Computed values

| Formula | Case | Theory | Remark | Work of separation on the Cu side of the interface, with the Cu interfacial layer left behind [J m-2] |
|---|---|---|---|---|
| coincidence interface of Cu(001) with TiN(001) | commensurate 13:9 interface supercell, rotated 33.7°, TiN strained 1.5%/1.5% | RPBE | not checked against measurements; an idealized interface | 2.00 |